{"compound": "defect chalcopyrite mercury gallium selenide", "space_group": "No. 82", "method": "at 0 K, r²SCAN+rVV10", "maximum clamped Pockels coefficient r^S [pm/V]": 6.30, "max. n³r^S [pm/V]": 131.8, "clamped n³r/ε in the optimal direction (ε parallel to the applied field) [pm/V]": 10.64}
{"compound": "AgZnNb3O9", "space_group": "Cc", "method": "at 0 K, r²SCAN", "maximum clamped Pockels coefficient r^S [pm/V]": 40.63, "n³r^S in the optimum orientation [pm/V]": 503.6, "maximum clamped n³r/ε (ε along the applied field) [pm/V]": 8.31}